DFT results

GGA-PBEsol gives CdAl2Te4 in I-4 (at 4 GPa) an electron effective mass of 0.27 m0.
LDA (VWN) predicts that Ca2 O6 Sn1 Zr1 in P4/mmm, No. 123 has an electron effective mass of 0.32 m0.
LAK predicts that Ga2 In1 O6 Y1 in P-3m1, No. 164 (+3% biaxial strain in the (0001) plane) has an electron effective mass of 0.34 m0.
DFT-LDA gives germanium(II) oxide in Cmce, No. 64 an electron effective mass of 0.38 m0.
PBE+U predicts that Nb2 Ni1 O8 Sn1 in C2/m, No. 12 (+1% biaxial strain in the (001) plane) has an electron effective mass of 1.70 m0.
optB88-vdW predicts that As1 Cl1 Ti1 in P3m1, No. 156 (remark: doubtful) has an electron effective mass of 1.31 m0.
GGA-PBEsol predicts that O8 Si1 Sn6 in P63mc, No. 186 (remark: doubtful) has an electron effective mass of 0.35 m0.
PBE+D3(BJ) gives Au1 Cl4 In1 in C2/m, No. 12 (at 0.5 GPa) an electron effective mass of 0.42 m0.
LDA+U gives Ba2 O9 Pb1 Ti3 in P-3m1, No. 164 an electron effective mass of 0.67 m0.
r2SCAN meta-GGA predicts that Hf1 O8 Si1 Zr2 in Amm2, No. 38 has an electron effective mass of 0.86 m0.
rSCAN gives ordered MoS0.5Se1.5 in P3m1, No. 156 (+2% biaxial strain in the (0001) plane) an electron effective mass of 0.64 m0.
rev-vdW-DF2 predicts that ordered Cd0.5Zn0.5SnO2 in Imm2, No. 44 (at 3 GPa) has an electron effective mass of 0.70 m0.
DFT-LDA predicts that cubic perovskite cesium calcium fluoride in Pm-3m, No. 221 (+1% biaxial strain in the (001) plane) has an electron effective mass of 0.45 m0.
DFT-LDA gives gallium tantalate in Cmc21, No. 36 an electron effective mass of 0.66 m0.
SCAN gives As1 Li2 Na1 in Fm-3m, No. 225 an electron effective mass of 0.30 m0.
LDA (VWN) predicts that Cu2ClI in P3m1 has an electron effective mass of 0.17 m0.
WC predicts that Lu1 Na1 O6 Ti2 in Amm2, No. 38 (at 7.5 GPa) (remark: doubtful: the k-points may have missed a band edge, or a crossing of bands) has an electron effective mass of 1.02 m0.
GLLB-SC predicts that Sr2TeCl2 in Ibam has an electron effective mass of 0.54 m0.
GGA-PBEsol gives ordered Ga0.4Al0.6Sb0.2As0.8 in I-4m2, No. 119 an electron effective mass of 0.08 m0.
GFN1-xTB (tight binding) predicts that ordered Ge0.2Si0.8C in I-4, No. 82 (-3% uniaxial strain along [110]) has an electron effective mass of 0.42 m0.
GLLB-SC gives C1 Ge1 Si2 in I-42d, No. 122 (+2% biaxial strain in the (001) plane, other dimensions held) an electron effective mass of 0.27 m0.
GLLB-SC predicts that potassium iodide in Pm-3m, No. 221 has an electron effective mass of 0.34 m0. In the lab, KI (Fm-3m) shows an electron mass of 0.536 m_e (polaron mass, cyclotron resonance).
revTPSS predicts that Cd1 Se4 Y2 in P3m1, No. 156 (at 1.5 GPa) has an electron effective mass of 0.77 m0.
rev-vdW-DF2 predicts that B1 N2 Sb1 in P-3m1, No. 164 (remark: doubtful) has an electron effective mass of 0.58 m0.